Computed values

Within HSEsol+SOC, the tetragonal Ca1 P1 Pt3(100) surface (space group I4mm, tetragonal) (film thickness 6.0 Å) is found to have a work function Φ of 4.2 eV.
Within r²SCAN, the orthorhombic B1 Rh2(010) surface (space group Pnma, orthorhombic) (film thickness 3.8 Å) is found to have a work function Φ of 4.7 eV.
A neutral Ga-on-Pd antisite (site 2 of 3) in La2Pd4CuGa3 (space group P-4m2) (30-atom cell) was studied in GGA-PBEsol, where its near-Fermi-level density of states (DOS, window half-width ≈ 0.4 eV) equals 0.607 states/eV per atom.
hexagonal Ge1 Pd1 Ti1 (space group P-6m2, hexagonal) was studied in r²SCAN, where its near-Fermi-level density of states (DOS, window half-width ≈ 0.4 eV) equals 0.544 states/eV per atom.
the orthorhombic Au1 Ca1 Sr2(100) surface (space group Pnma, orthorhombic) (film thickness 11.9 Å) was studied in r²SCAN, where its work function Φ equals 2.6 eV.
rhombohedral Co1 Cu2 Pt2 (space group R-3m, rhombohedral) was studied in r²SCAN, where its net magnetization equals 0.5 Bohr magnetons per atom.
Within DFT-LDA, In-site Hg (HgIn) in cubic F3 Fe1 In1 (space group Pm-3m, cubic) (on 1 of 8 sublattice sites) (remark: doubtful: it includes the strain energy of another functional's geometry) is found to have a substitutional energy of 0.8 eV.
trigonal Al3 Ga1 P3 Sb1 (space group P3m1, trigonal) was studied in DFT-LDA, where its calculated occupied-unoccupied gap equals 0.000 eV.
Pd-site Pt (PtPd) in tetragonal Ag2 Ca3 Pd1 (space group P4/mmm, tetragonal) (on 1 of 4 sublattice sites) was studied in HSE, where its near-Fermi-level density of states (DOS, window half-width ≈ 0.4 eV) equals 0.467 states/eV per atom.
the hexagonal Ni2 Si1 Zr1(10-10) surface (space group P63/mmc, hexagonal) (film thickness 10.2 Å) was studied in DFT-LDA, where its work function Φ equals 3.9 eV.
The (110) surface of Sc2ZrZn (space group P4/mmm) (4.5 Å film) was studied in optB88-vdW (remark: doubtful: it includes the strain energy of another functional's geometry), where its surface energy σ equals 1.3 J/m2.
NaZnSO4F (space group C2/c) was studied in HSE, where its calculated maximum bandgap in the neighbourhood of the Fermi energy equals 6.571 eV and its calculated occupied-unoccupied gap equals 6.571 eV.
Within HSE, monoclinic Mg3 S2 Se1 (space group Cm, monoclinic) is found to have a mean interatomic distance between selenium and its 4 nearest neighbouring atoms of 2.550 Å.
Neutral antisite Sn on the Si sublattice (SnSi) (site 2 of 3) in tetragonal ordered Sn0.4Si0.6 (space group I-4m2, tetragonal) (30-site supercell) was studied in HSE, where its calculated maximum bandgap in the neighbourhood of the Fermi energy equals 0.570 eV and its calculated occupied-unoccupied gap equals 0.570 eV.
S substituting for P in Pd5CdP (space group P4/mmm) (1 in 4) was studied in r2SCAN+SOC, where its near-Fermi-level density of states (DOS, window half-width ≈ 0.4 eV) equals 0.339 states/eV per atom.
Au-site Y (YAu) in A15 Ta3Au (on 1 of 8 sublattice sites) was studied in BLYP (remark: doubtful: it includes the strain energy of another functional's geometry), where its substitutional energy equals 1.7 eV.